{"formula": "Au5Ag", "sg": "P4/mmm", "xc": "DFT-PBEsol", "N(E) within ~0.4 eV of E_F [states/eV per atom]": 0.299}
{"formula": "Sr3ZrFe2O9", "sg": "P-3m1", "case": "neutral Fe vacancy, 45-atom cell", "xc": "r²SCAN+rVV10", "N(E) within ~0.4 eV of E_F [states/eV per atom]": 0.114, "DOS spin polarization near E_F [%]": 49.50, "total spin moment per cell [μB]": 16, "maximum local spin moment [μB]": 2.745}
{"formula": "Ba3SeO6", "sg": "R-3", "case": "Sr substituting for Ba (6-fold site), 1 in 9", "xc": "DD-RSH-CAM", "computed maximum gap around the Fermi energy [eV]": 6.222, "computed E_gap (HOMO-LUMO) [eV]": 6.222}
{"formula": "thallium hexafluorogermanate (11-20)", "sg": "P-3m1", "case": "5.8 Å film", "xc": "DFT-r2SCAN", "surface energy per unit area [J/m²]": 0.24}
{"formula": "ScMnRuSi2", "sg": "I-4m2", "case": "neutral Si-site vacancy (V_Si), 25-atom cell", "xc": "DFT-r2SCAN", "N(E) within ~0.4 eV of E_F [states/eV per atom]": 0.514, "DOS spin polarization near E_F [%]": -1.92, "total spin moment per cell [μB]": 15.44, "maximum local spin moment [μB]": 3.479}
{"formula": "Zr3Ni4Si2 (10-10)", "sg": "P-62m", "case": "10.9 Å film", "xc": "r²SCAN+rVV10", "N(E) within ~0.2 eV of E_F [states/eV per atom]": 0.868}
{"formula": "lanthanum lutetium oxide", "sg": "P63/mmc", "xc": "DFT-HSE06", "atomic volume [Å³ per atom]": 16.2}
{"formula": "Sc4CdZnO8", "sg": "F-43m", "case": "neutral Sc-site vacancy (V_Sc), 28-atom cell", "xc": "N12-SX", "computed maximum gap around the Fermi energy [eV]": 2.826, "computed E_gap (HOMO-LUMO) [eV]": 0.059, "total spin moment per cell [μB]": 3, "maximum local spin moment [μB]": 0.558}